Computed values

When the (100) surface of Ba3Pt4In4 (Immm) (ending in Ba3Pt4In4 over Ba3Pt4In4) is calculated with DFT (r2SCAN), the directionally averaged tensile surface stress is 0.8 N/m.
We ran r2SCAN with HSE06 band edges on an interstitial hydrogen atom (H_i) in ordered Ge0.25Si0.75 (P-4m2) (in the growth that favours it most) and found that its formation energy in the +1 charge state with the Fermi level at the valence band maximum is 1.62 eV, its formation energy in the 0 charge state with the Fermi level at the valence band maximum is 2.51 eV and its formation energy in the -1 charge state with the Fermi level at the valence band maximum is 2.77 eV.
We ran r2SCAN with HSE06 band edges on a missing oxygen atom (v_O) in Cu2La2O2TeS (P4mm) (in the growth that favours it most) (remark: further charges may be stable) and found that its formation energy with the Fermi level at midgap is 2.83 eV.
When a random mixed crystal of BiSb3GeTe7 (P-3m1) is calculated with r2SCAN+rVV10, the mean Bi–Te NN distance is 3.14 Å and the mean Sb–Te NN distance is 3.09 Å.